Simulation summary

Calculations on C5H3NI2 (Fmm2) with hybrid DFT (HSE06) yield a calculated least direct gap of 4.38 eV, a calculated band gap with spin-orbit coupling of 3.84 eV and a calculated least direct gap with spin-orbit coupling of 4.33 eV. With DFT (r2SCAN), we obtain for Au₄Si (Im-3m, #229) a plasma frequency of 1.31 eV, a rms Fermi velocity of 4.18 ×10⁵ m/s and a resistivity times mean free path of 184 ×10⁻¹⁶ Ω m². With r2SCAN+rVV10 shifted to the HSE06 gap, we obtain for C₃H₁₀HgI₃N (P2₁/c, #14) a refractive index at 589 nm (at 22° from c) of 1.92, a refractive index at 589 nm (at 24° from a) of 2.02 and a refractive index at 589 nm (along b) of 2.13. Calculations on MnRh2Ga3 (P4/mmm) with DFT (r2SCAN) yield a states at the Fermi level of 0.28 per eV per atom. Calculations on C₇H₉ClN₄O₄S (P-1, #2) with r2SCAN+rVV10 yield an elastic constant (C24) of 5.3 GPa, an elastic constant (C25) of -2.8 GPa, an elastic constant (C26) of 1.6 GPa, an elastic constant (C34) of 3.6 GPa, an elastic constant (C35) of -5.0 GPa and an elastic constant (C36) of -1.2 GPa. Calculations on MgIr₂Ge (P4/mmm, #123) with DFT (r2SCAN) yield a field gradient Vzz (Mg) of -1.23 ×10²¹ V/m², a field gradient's asymmetry (Mg) of 0.00, a quadrupole coupling size (Mg) of 5.94 MHz, a highest NQR line (Mg) of 1.78 MHz, a field gradient Vzz (Ge) of 1.75 ×10²¹ V/m² and a field gradient's asymmetry (Ge) of 0.00. With DFT (r2SCAN), we obtain for Ni₂FeAl (I4/mmm, #139) an electrons per atom (filled shells, Ni 3d) of 8.9, a band centre from the Fermi level (filled shells, Ni 3d) of -2.53 eV, an electrons per atom (filled shells, Fe 3d) of 6.6, a band centre from the Fermi level (filled shells, Fe 3d) of -3.66 eV, an electrons per atom (filled shells, Al 3p) of 2.8 and a band centre from the Fermi level (filled shells, Al 3p) of -4.16 eV. Calculations on C7H9NO2S (P1) with r2SCAN + spin-orbit coupling yield a r2SCAN gap with the coupling of 4.33 eV. Calculations on Ag₂RuF₆ (P4₂/mnm, #136) with DFT (r2SCAN) yield an effective density of valence states at 300 K of 3.5e+20 per cm³, a distance to the next valence band of its spin of 0.10 eV and a distance to the valence top of the other spin of 0.48 eV. With DFT (r2SCAN), we obtain for BaZn₂F₇ (Cmmm, #65) a nearest neighbours (Zn–F) of 1.96 Å and a nearest neighbours (Ba–F) of 2.72 Å. With DFT (r2SCAN), we obtain for RaHfTeO6 (P-31c) an electron effective mass of 0.60 electron masses. Calculations on Cs₂Ag₂CaBr₆ (C2/m, #12) with hybrid DFT (HSE06) yield a calculated band gap of 3.8 eV.